interstitial O in amorphous In-Ga oxide (In:Ga = 1:5), at a site where it rests at charge 0 as a peroxide ion, with O bonded to Ga at 1.87 Å, Ga at 2.12 Å, and O bonded to Ga at 1.89 Å by HISS (remark: a learned potential made the glass; not checked against measurements, and a related check on crystals missed; a single hole may be bound too weakly; one site in one model; includes a lasting rearrangement of the glass) → (0/-) CTL below the CBM 1.65 eV, (-/2-) CTL below the CBM 2.36 eV, acceptor ionization energy (0/-) 2.62 eV, (-/2-) CTL above the VBM 1.91 eV
Ge(100)-(2×1) with one OH and one H per dimer, all OH on the same side of the dimer row, reaction O-H* + SiH2Cl2 → O-SiH2Cl* + HCl (first ligand exchange), 1.28 nm² cell by transition-state theory on RPBE//r²SCAN+rVV10 (remark: r2SCAN+rVV10 missed its lab check on barriers; this method's largest rise lies between other states) → decadic logarithm of the rate per available site in 1/s, from the gas phase over the barrier, at 1 Torr and 100 °C -8.1, decadic logarithm of the rate per available site in 1/s, from the gas phase over the barrier, at 1 Torr and 200 °C -6.3, decadic logarithm of the rate per available site in 1/s, from the gas phase over the barrier, at 1 Torr and 300 °C -5.1, decadic logarithm of the rate per available site in 1/s, from the gas phase over the barrier, at 1 Torr and 400 °C -4.2
β-Si3N4(0001) with a mixed termination of 6.0 NH2 nm⁻² and 6.0 NH nm⁻², etch step (*N)2(*NH)SiF + HF(g) → (*N)2SiF2···*NH2 (HF adding across the Si-N back bond (to *NH); biaxially strained by -4%), 1.38 nm² cell by transition-state theory on r²SCAN+rVV10 (remark: this method missed its lab check on barriers; a lower path may exist) → log₁₀ of the surface reaction rate constant k (s⁻¹) from the adsorbed state at 25 °C -17.1, log₁₀ of the surface reaction rate constant k (s⁻¹) from the adsorbed state at 250 °C -4.4, log₁₀ of the surface reaction rate constant k (s⁻¹) from the adsorbed state at 600 °C 2.4
reaction CH3OH* → CH3* + OH* on Rh(211) precovered with 1.7 (MeCp) per nm², 1.78 nm² cell by rev-vdW-DF2 (remark: this method missed its lab check on clean surfaces' barriers; the layer has a lower arrangement that the search missed; a lower path, on which other bonds change too, may exist; the clean surface's cell may differ in width) → ΔE_TS relative to the clean surface (gas-phase reference for both) 0.22 eV
bare Ir(111), surface Ir atom (bonded to 9 Ir, and to Al of the adsorbate; level with the adsorbate-free surface's top heavy atom; one of 2 alike) beside the adsorbed product of the step AlMe2(OiPr) → AlMe(OiPr)* + Me*, coverage 0.98 per nm² by PBEsol ΔSCF on r²SCAN+rVV10 geometries (remark: its lab check passed, but had no case like this; the product may have lower forms) → Ir 4f7/2 core-level binding energy relative to E_F (calibrated against one experimental peak) 60.27 eV, Ir 4f7/2 core-level shift with respect to the substrate line -0.54 eV
protolytic elimination of HCl from GeCl(NH2)3 + NH3 to form Ge(NH2)4 in the gas phase by ωB97M-V//ωB97X-D3(BJ) → molar reaction enthalpy Δ_rH at T = 298 K 62.5 kJ mol⁻¹, reaction Gibbs energy Δ_rG at 100 °C and 1 bar 71.1 kJ mol⁻¹, reaction Gibbs energy Δ_rG at 200 °C and 1 bar 72.7 kJ mol⁻¹, reaction Gibbs energy Δ_rG at 300 °C and 1 bar 73.9 kJ mol⁻¹, reaction Gibbs energy Δ_rG at 400 °C and 1 bar 74.9 kJ mol⁻¹
cassiterite (SnO2), magnesium substitutional on tin, charge -1, 1 unpaired electron, no free-carrier scattering, averaged over directions by r²SCAN + T-matrix and Boltzmann transport (remark: this method missed its lab check on dopants that give free carriers; the defect's scattering is probably a little low; leaves out scattering by the defect's spin or reorientation; the change in the bonds probably reaches beyond the atoms calculated; sensitive to a small gap between the defect's levels) → lattice contribution to the thermal conductivity at 300 K with 1 × 10¹⁷ defects per cm³ 47.1 W/(m K), lattice thermal conductivity κ_L (300 K, 1e18 defects/cm³) 46.9 W/(m K), lattice thermal conductivity κ_l (300 K, 1e19 defects/cm³) 44.6 W/(m K), k_ph (300 K, defect conc. 1e20 cm⁻³) 32.5 W/(m K), κ_L at 300 K with 1 × 10²¹ defects/cm³ 14.1 W/(m K)
Si0.5Ge0.5(100)-(2×1), with one H on each dimer atom, etch step H2O2(g) → H2O (near the surface, with no covalent bond to it) + O (on the site's neighbour Ge and a further Ge), with the surface's Ge-Ge parted (the first reaction of H2O2 near the Si-Ge back bond of (*Ge)(*GeH)(*Si)SiH), near the site: one Ge that starts bonded to Si at 2.40, Ge at 2.43, Ge at 2.45 and Ge at 2.45 Å, 1.22 nm² cell by r²SCAN+rVV10 (remark: a structure isn't fully relaxed; one random arrangement of the alloy) → ΔZPE of reaction, from isolated reactants to product -0.03 eV
rearranged form of bare monoclinic HfO2(001), then modified (O replaced by 2 F: 8.5 per nm²), recoil ejection of HfF from the surface, kick along the outward normal to the group HfF as a whole, which has 1 Hf-O and 5 Hf-F bonds to the surface and whose Hf lies 1.57 Å below the highest atom, 1.06 nm² cell at 0 K, one trajectory after a recoil of 6.349 eV, the departing fragment being the kicked atoms with any ligands that hung on them, less any that have broken away by r²SCAN molecular dynamics (remark: may be off, as the trajectory didn't conserve energy well) → greatest force pulling the departing fragment back 3.68 eV/Å, rise of the departing fragment at the peak restoring force 0.68 angstrom
Si (Fd-3m, No. 227), F_i at the 90° Shockley partial, Burgers vector 1/6⟨112⟩, line along ⟨110⟩, glide plane (111), core structure: glide set, with the single-period reconstruction, one defect per 15.4 Å of line by dielectric-dependent r²SCAN hybrid on r²SCAN geometries (remark: the same calculation in r2SCAN missed its lab check; the clean core has a lower form, which was corrected for) → binding energy to the dislocation in charge state +1 (positive = attractive) 0.83 eV
single Ru-for-Si substitution 5.0 Å under the mixed Si–Ti termination of TiSi(210), axes b < c < a by BEEF-vdW on rescaled rev-vdW-DF2 geometries (remark: the same calculation in rev-vdW-DF2 missed its lab check on pure metals) → substitution energy of Ru for Si relative to bulk Ru and bulk Si 1.56 eV
Mg at the Mo/TaN coincidence phase boundary, (110) plane of Mo against the Ta-terminated (0001) plane of WC-type TaN, one solute atom per 1.05 nm², matched at 15:14 surface cells, rotated by 0.4°, TaN strained by 1.4% and -0.7% by DFT (r2SCAN) (remark: not checked against measurements; an idealized interface, with no sites tried inside the TaN; the host has moments that may be an artifact) → E_seg^FS, solute from a bulk substitutional site in Mo to the TaN fracture surface (negative = binding) -1.62 eV
cubic diamond (C), silicon–nitrogen defect pair (Si_C–N_C), charge 0, spin 1/2, about Cs symmetry, nucleus: C with 3 C at 1.48 to 1.49 Å, with the most spin by DD-PBE0 on HSE06 geometries → ¹³C isotropic hyperfine parameter a_iso 171 MHz, ¹³C anisotropic hyperfine parameter b (A∥ = a + 2b) 68.1 MHz, net spin within the atom's Voronoi cell 0.569 electrons
(01-12) surface of GaF3 with one extra GaF3 unit, ligand transfer F* + AlCl(CH3)2 → CH3* + AlFCl(CH3), which hands CH3 to the added Ga atom (originally bonded to 6 F), 2.01 nm² cell by HSE06-D3(BJ)//r²SCAN+rVV10 (remark: not checked against measurements) → energy of the deepest well located, relative to the separated reactants -3.77 eV, reaction energy from the strongest-bound state located to the separated products 2.29 eV
bare CoSi2(111), ending in a Si-Co-Si trilayer, ordered monolayer of the carboxylic acid C9H18O2 (R-COOH → RCOO* + ½ H2, R = octyl), 4.1 molecules per nm², 2 per cell by optB88-vdW on rev-vdW-DF2 geometries (remark: not checked against measurements; noisy by about 0.05 eV) → Φ_bare 5.32 eV
the reaction NH3* → NH2* + H* on Ru(0001) precovered with 1.3 hfac per nm², 1.59 nm² cell, hfac: hexafluoroacetylacetonate by harmonic transition-state theory on r²SCAN+rVV10//rev-vdW-DF2 (remark: the same calculation in rev-vdW-DF2 missed its lab check on clean surfaces' barriers; any barrier to entering the layer is left out) → log10 of the unblocked reaction probability per gas-surface encounter at 300 °C (no blocking by the layer) -0.9
thermal AB-cycle ALD of RuAl (A = Ru(CO)5, B = Al(CH3)3) on Al/Ru-terminated RuAl(110), doses: 10 Pa for 2 s then 100 Pa for 10 s, with 5 s purges by a mean-field microkinetic model on r²SCAN+rVV10//rev-vdW-DF2 (worse than guessing on published processes) (remark: this model missed its lab check; growth from the precursor alone may be false; the model has no sink for the precursor's carbon, so any that stays limits growth; saturation is unsure, as dense layers rebuild the surface; the slab's lower magnetic state isn't used; no growth of RuAl, with solid C favoured; that may be false, as this functional puts deposition too far uphill; not yet steady) → net Al GPC at 200 °C 0.024 atoms/nm², net Ru GPC at 200 °C 0.032 atoms/nm²
F_Al defect in the topmost plane of the Al-terminated (100) surface of NiAl by rev-vdW-DF2 (remark: this method missed its lab check on pure metals; the clean slab may be magnetic; metastable, as the impurity lies over 1 eV lower away from the site) → substitution energy of F for Al (F referenced to gas-phase HF minus ½ H2, Al to solid Al) 1.62 eV
aqueous oxidation of the Si-Si bond of SiF3-SiH2CH3 (a cluster model of carbon-doped silicon) by HO2⁻, 3 further explicit waters, etchant at 1 mol/L, multistep oxidation by ωB97M-V/C-PCM//B3LYP-D4 (remark: this method missed its lab check; the change with temperature is unreliable; another path, with a much lower barrier, may be taken instead) → log10 of the Eyring rate constant per bond (s⁻¹) at 80 °C and 1 M etchant 7.5
amorphous In-Ga-O with In:Ga = 2:1, O atom (bonded to 3 In and 1 Ga; 2.75 Å from the defect) at interstitial H (charge -1; as H on metal; nearest metals In at 2.0 Å, In at 2.0 Å, Ga at 3.0 Å, Ga at 3.2 Å and In at 3.5 Å) by HSE06 on r²SCAN geometries (remark: such values missed their lab check; a learned potential made the glass; usually not the lowest form at this charge; includes a lasting rearrangement of the glass; the sign means little, as η is near 1) → ¹⁷O NMR quadrupolar coupling parameter C_Q -2.71 MHz
the aqueous conversion of [Fe(C2H5O7P2)(H2O)4]⁻ (octahedral, quintet, ligand bound by 2 phosphoryl O, protonated at alcohol O and phosphoryl O) to [Fe(C2H5O7P2)(H2O)3]⁻ (trigonal bipyramidal, quintet, ligand bound by 2 phosphoryl O, protonated at alcohol O and phosphoryl O), balanced by liquid water; ligand, in any protonation state: 1-hydroxyethane-1,1-diphosphonate by ωB97M-V/SMD//B3LYP-D4 with no outer waters (remark: not checked against measurements) → change in standard Gibbs free energy at 25 °C 18.8 kJ mol⁻¹
Si on C's site near the interface of nitrided SiO2 on the polar faces of 4H-SiC, 0.7 Å into the 4H-SiC from interface 1, the Si face, (0001), of 4H-SiC against nitrided SiO2, at a site bonded to 4 Si by hybrid DFT (HSE06) (remark: one site in one model; shallow levels aren't counted; includes a wider rearrangement of the stack) → stable charge state at the VBM of 4H-SiC 2 e, equilibrium charge state at E_F = E_C in 4H-SiC 0.00 e
IrSi (Pnma, No. 62), F at a vacancy trap on the Si sublattice, F next to 4 Ir by DFT (r2SCAN) → lowest of the three local vibrational mode energies of F (host atoms fixed) 15 meV, F LVM energy (middle of 3 modes, fixed host) 22 meV, highest F vibrational frequency ħω in the rigid-lattice approximation 39 meV
α-quartz GeO2 (P3121), F on O's site next to Y on Ge's site, charge +1, spin 1/2, about C1 symmetry, nucleus: F with 1 Ge at 1.82 Å and 1 Y at 2.19 Å, part of the defect, 2.94 Å from the atom with the most spin by hybrid DFT (HSE06) → net spin within the atom's Voronoi cell -0.001 electrons